Calculated properties

Calculations on an O atom (bonded to 2 In and 2 Zn; 3.72 Å from the defect) at an O vacancy holding one H (charge +1; as H on metal; the missing O was bonded to 5 Zn; nearest metals Zn at 1.9 Å, Zn at 2.0 Å, Zn at 2.1 Å, Zn at 2.4 Å and Zn at 2.5 Å) in amorphous In-Zn oxide (In:Zn = 1:2) with HSE06 on r2SCAN geometries (remark: such values missed their lab check; a learned potential made the glass) yield a quadrupole coupling C_Q of ¹⁷O of -2.30 MHz.
Calculations on an O atom (bonded to 3 Ga; 2.96 Å from the defect) at an O vacancy (charge 0; the missing O was bonded to 1 In and 2 Ga; nearest metals Ga at 1.5 Å, In at 1.9 Å, Ga at 2.4 Å, In at 3.2 Å and Ga at 3.6 Å) in amorphous oxide of In and Ga in the atomic ratio 1:2 with LAK on r2SCAN geometries (remark: such values missed their lab check; a learned potential made the glass) yield a quadrupole coupling C_Q of ¹⁷O of 4.26 MHz.
With r²SCAN, we obtain for an O atom (bonded to 2 In and 1 Ga; to 2 In and 2 Ga without the defect; 2.78 Å from the defect) at an O vacancy holding two H (charge 0; as two H on metals; the missing O was bonded to 3 In and 1 Ga; nearest metals In at 1.9 Å, In at 2.1 Å, Ga at 2.4 Å, In at 2.5 Å and In at 3.9 Å) in amorphous oxide of In and Ga in the atomic ratio 1:1 (remark: such values missed their lab check; a learned potential made the glass) a quadrupole coupling C_Q of ¹⁷O of 4.40 MHz and a field-gradient asymmetry η of 0.62.
Calculations on an O atom (bonded to 4 Zn; 3.33 Å from the defect) at an O vacancy (charge +2; the missing O was bonded to 1 In, 1 Ga and 2 Zn; nearest metals Ga at 2.2 Å, Zn at 2.2 Å, Zn at 2.3 Å, In at 2.5 Å and Zn at 2.9 Å) in amorphous In-Ga-Zn oxide (In:Ga:Zn = 1:3:6) with LAK on r2SCAN geometries (remark: such values missed their lab check; a learned potential made the glass) yield a quadrupole coupling C_Q of ¹⁷O of -2.80 MHz.
With HSE06 on r2SCAN geometries, we obtain for an O atom (bonded to 3 Ga; 3.95 Å from the defect) at interstitial H (charge +1; as a hydroxyl; nearest metals Ga at 2.4 Å, Zn at 2.5 Å, Ga at 3.0 Å, Ga at 3.1 Å and Ga at 3.2 Å) in amorphous oxide of Ga and Zn in the atomic ratio 5:1 (remark: such values missed their lab check; a learned potential made the glass) a quadrupole coupling C_Q of ¹⁷O of 5.48 MHz.
Calculations on an O atom (bonded to 2 Ga and 1 Zn at 1.83 to 2.01 Å) in amorphous oxide of Ga and Zn in the atomic ratio 1:1 (melt-quench model no. 6, without defects) with HSE06 on r2SCAN geometries (remark: such values missed their lab check; a learned potential made the glass; the sign means little, as η is near 1) yield a quadrupole coupling C_Q of ¹⁷O of 4.90 MHz.
Calculations on an O atom (of a hydroxyl; neighbours In at 2.08 Å (which has 5 O), In at 2.10 Å (5 O); H at 0.997 Å; 1.0 Å from the defect) at interstitial H (charge +1; as a hydroxyl; nearest metals Zn at 2.5 Å, In at 2.6 Å, In at 2.7 Å, In at 3.1 Å and Zn at 3.1 Å) in amorphous oxide of In and Zn in the atomic ratio 2:1 with r²SCAN (remark: such values missed their lab check; a learned potential made the glass; includes a lasting rearrangement of the glass; the sign means little, as η is near 1) yield a quadrupole coupling C_Q of ¹⁷O of 5.52 MHz and a field-gradient asymmetry η of 0.85.
Calculations on an O atom (bonded to 2 In and 1 Ga; to 3 In and 1 Ga without the defect; 3.07 Å from the defect) at interstitial H (charge -1; as a hydroxyl; nearest metals Ga at 2.4 Å, In at 2.5 Å, In at 2.7 Å, In at 2.9 Å and In at 3.0 Å) in amorphous oxide of In and Ga in the atomic ratio 2:1 with r²SCAN (remark: such values missed their lab check; a learned potential made the glass; the structure isn't a minimum in HSE06; it may ionize in a larger cell; metals trap two of the electrons, and in HSE06 such forms are almost never as stable as charge +1) yield a quadrupole coupling C_Q of ¹⁷O of 3.94 MHz and a field-gradient asymmetry η of 0.28.
Calculations on an O atom (bonded to 2 In, 1 Ga and 1 Zn; 3.13 Å from the defect) at an O vacancy with one H 2.2 Å away (charge -1; as H on metal; the missing O was bonded to 1 In and 3 Zn; the metals nearest to the vacant site are Zn at 1.5 Å, In at 1.9 Å, Zn at 2.4 Å, Zn at 2.5 Å and Zn at 3.7 Å) in amorphous indium gallium zinc oxide with an atomic ratio of In:Ga:Zn = 2:1:2 with r²SCAN (remark: such values missed their lab check; a learned potential made the glass; metals trap two of the electrons, and in HSE06 such forms are almost never as stable as charge +1) yield a quadrupole coupling C_Q of ¹⁷O of 1.68 MHz and a field-gradient asymmetry η of 0.59.
With HSE06 on r2SCAN geometries, we obtain for an O atom (bonded to 2 In and 2 Zn; 3.00 Å from the defect) at an O vacancy holding two H (charge 0; as two H on metals; the missing O was bonded to 2 In and 2 Zn; nearest metals Zn at 1.9 Å, In at 2.2 Å, In at 2.5 Å, Zn at 2.7 Å and Zn at 3.6 Å) in amorphous oxide of In and Zn in the atomic ratio 1:5 (remark: such values missed their lab check; a learned potential made the glass) a quadrupole coupling C_Q of ¹⁷O of 2.78 MHz.
With r²SCAN, we obtain for an O atom (neighbours Ga at 1.90 Å (which has 4 O), Ga at 1.90 Å (3 O), Ga at 1.97 Å (5 O); 2.42 Å from the defect) at an O vacancy holding one H (charge -1; as H on metal; the missing O was bonded to 3 Ga; nearest metals Ga at 1.7 Å, Ga at 1.8 Å, Ga at 2.2 Å, In at 3.2 Å and Ga at 3.4 Å) in amorphous In-Ga oxide (In:Ga = 1:5) (remark: such values missed their lab check; a learned potential made the glass; metals trap two of the electrons, and in HSE06 such forms are almost never as stable as charge +1) a quadrupole coupling C_Q of ¹⁷O of 6.31 MHz and a field-gradient asymmetry η of 0.67.
Calculations on an O atom (neighbours Ga at 1.87 Å (which has 4 O), Ga at 1.93 Å (4 O), In at 2.13 Å (6 O); 1.46 Å from the defect) at an O vacancy (charge +2; the missing O was bonded to 1 In and 2 Ga; nearest metals Ga at 1.7 Å, In at 2.4 Å, Ga at 2.9 Å, Ga at 3.0 Å and In at 3.4 Å) in amorphous indium gallium zinc oxide with an atomic ratio of In:Ga:Zn = 3:2:1 with LAK on r2SCAN geometries (remark: such values missed their lab check; a learned potential made the glass; includes a lasting rearrangement of the glass) yield a quadrupole coupling C_Q of ¹⁷O of 6.18 MHz and a field-gradient asymmetry η of 0.54.
Calculations on an O atom (bonded to 2 In and 1 Zn; 3.18 Å from the defect) at an O vacancy (charge +2; the missing O was bonded to 2 In and 1 Ga; nearest metals Ga at 1.8 Å, In at 2.4 Å, In at 2.6 Å, Zn at 3.2 Å and In at 3.5 Å) in amorphous indium gallium zinc oxide with an atomic ratio of In:Ga:Zn = 5:1:6 with HSE06 on r2SCAN geometries (remark: such values missed their lab check; a learned potential made the glass) yield a quadrupole coupling C_Q of ¹⁷O of 6.68 MHz.
Calculations on an O atom (bonded to 1 Ga and 3 Zn; 2.79 Å from the defect) at an O vacancy with one H 2.2 Å away (charge -1; as H on metal; the missing O was bonded to 2 Ga and 1 Zn; the metals nearest to the vacant site are Ga at 1.6 Å, Ga at 1.6 Å, Zn at 2.1 Å, Ga at 3.2 Å and Zn at 3.4 Å) in amorphous InGaZnO₄ cooled from the melt at 3 K/ps with HSE06 on r2SCAN geometries (remark: such values missed their lab check; a learned potential made the glass; metals trap two of the electrons, and in HSE06 such forms are almost never as stable as charge +1) yield a quadrupole coupling C_Q of ¹⁷O of 2.32 MHz.
Calculations on an O atom (bonded to 3 In and 1 Zn; 3.97 Å from the defect) at an O vacancy holding one H (charge +1; as H on metal; the missing O was bonded to 4 In; nearest metals In at 2.1 Å, In at 2.2 Å, In at 2.2 Å, In at 2.4 Å and In at 3.8 Å) in amorphous oxide of In and Zn in the atomic ratio 5:1 with HSE06 on r2SCAN geometries (remark: such values missed their lab check; a learned potential made the glass; includes a lasting rearrangement of the glass) yield a quadrupole coupling C_Q of ¹⁷O of 3.04 MHz.
With HSE06 on r2SCAN geometries, we obtain for an O atom (bonded to 4 In; 2.72 Å from the defect) at interstitial H (charge -1; as H on metal; nearest metals Ga at 1.8 Å, In at 1.9 Å, Zn at 3.0 Å, In at 3.4 Å and In at 3.4 Å) in amorphous indium gallium zinc oxide with an atomic ratio of In:Ga:Zn = 3:1:1 (remark: such values missed their lab check; a learned potential made the glass; usually not the lowest form at this charge) a quadrupole coupling C_Q of ¹⁷O of 2.46 MHz.